{"compound": "trigonal Na₅Al(PO₄)₂F₂", "space_group": "P3̄, trigonal", "method": "DFT-r2SCAN", "one-dimensional r.m.s. amplitude of vibration of sodium atoms at 298 K [Å]": 0.115, "one-dimensional r.m.s. amplitude of vibration of aluminum atoms at 298 K [Å]": 0.070, "one-dimensional r.m.s. amplitude of vibration of phosphorus atoms at 298 K [Å]": 0.071, "one-dimensional r.m.s. amplitude of vibration of oxygen atoms at 298 K [Å]": 0.103, "one-dimensional r.m.s. amplitude of vibration of fluorine atoms at 298 K [Å]": 0.092}
{"compound": "monoclinic Zn₃TeS₂", "space_group": "Cc, monoclinic", "method": "DFT-r2SCAN", "one-dimensional r.m.s. amplitude of vibration of zinc atoms at 298 K [Å]": 0.109, "one-dimensional r.m.s. amplitude of vibration of tellurium atoms at 298 K [Å]": 0.094, "one-dimensional r.m.s. amplitude of vibration of sulfur atoms at 298 K [Å]": 0.093}
{"compound": "β-Al₂TiO₅", "space_group": "Cmcm, orthorhombic", "method": "DFT-r2SCAN", "one-dimensional r.m.s. amplitude of vibration of aluminum atoms at 298 K [Å]": 0.061, "one-dimensional r.m.s. amplitude of vibration of titanium atoms at 298 K [Å]": 0.056, "one-dimensional r.m.s. amplitude of vibration of oxygen atoms at 298 K [Å]": 0.070}
{"compound": "orthorhombic SrLaAl₃O₇", "space_group": "Cmm2, orthorhombic", "method": "DFT-r2SCAN", "one-dimensional r.m.s. amplitude of vibration of strontium atoms at 298 K [Å]": 0.084, "one-dimensional r.m.s. amplitude of vibration of lanthanum atoms at 298 K [Å]": 0.075, "one-dimensional r.m.s. amplitude of vibration of aluminum atoms at 298 K [Å]": 0.068, "one-dimensional r.m.s. amplitude of vibration of oxygen atoms at 298 K [Å]": 0.088}
{"compound": "rhombohedral Ba₇Ti₂Ta₄O₂₁", "space_group": "R3̄m, rhombohedral", "method": "DFT-r2SCAN", "one-dimensional r.m.s. amplitude of vibration of barium atoms at 298 K [Å]": 0.079, "one-dimensional r.m.s. amplitude of vibration of titanium atoms at 298 K [Å]": 0.064, "one-dimensional r.m.s. amplitude of vibration of tantalum atoms at 298 K [Å]": 0.060, "one-dimensional r.m.s. amplitude of vibration of oxygen atoms at 298 K [Å]": 0.086}
{"compound": "trigonal CaMn₂P₂", "space_group": "P3̄m1, trigonal", "method": "DFT-r2SCAN", "one-dimensional r.m.s. amplitude of vibration of calcium atoms at 298 K [Å]": 0.088, "one-dimensional r.m.s. amplitude of vibration of manganese atoms at 298 K [Å]": 0.086, "one-dimensional r.m.s. amplitude of vibration of phosphorus atoms at 298 K [Å]": 0.082}
{"compound": "orthorhombic ZnFeGaO₄", "space_group": "Imma, orthorhombic", "method": "r2SCAN+U", "one-dimensional r.m.s. amplitude of vibration of zinc atoms at 298 K [Å]": 0.072, "one-dimensional r.m.s. amplitude of vibration of iron atoms at 298 K [Å]": 0.066, "one-dimensional r.m.s. amplitude of vibration of gallium atoms at 298 K [Å]": 0.064, "one-dimensional r.m.s. amplitude of vibration of oxygen atoms at 298 K [Å]": 0.069}
{"compound": "tetragonal CaZnSi₂N₄", "space_group": "I4̄, tetragonal", "method": "DFT-r2SCAN", "one-dimensional r.m.s. amplitude of vibration of calcium atoms at 298 K [Å]": 0.087, "one-dimensional r.m.s. amplitude of vibration of zinc atoms at 298 K [Å]": 0.082, "one-dimensional r.m.s. amplitude of vibration of silicon atoms at 298 K [Å]": 0.058, "one-dimensional r.m.s. amplitude of vibration of nitrogen atoms at 298 K [Å]": 0.071}